Calculated properties

Q: What does GAM give for a neutral V_{Bi} center (5-fold site) in Ba2GeBi5 (I4mm) (32-atom cell)?
A: The density of states within about 0.4 eV of the Fermi energy is 0.496 states/eV per atom.

Task: estimate the r2SCAN+SOC result for HfRhNiZn (I-4m2).
Answer: density of states within about 0.4 eV of the Fermi energy 0.367 states/eV per atom

Task: estimate the vdW-DF3-opt1 result for Pt2Ag7 (P-62m) (remark: doubtful: it includes the strain energy of another functional's geometry).
Answer: ΔH_f 0.04 eV atom⁻¹

Task: estimate the r2SCAN+rVV10 result for a nanosheet of Hf2ZrV2Se10 (C2/m) (1 layer).
Answer: net spin moment 0.16 μB/atom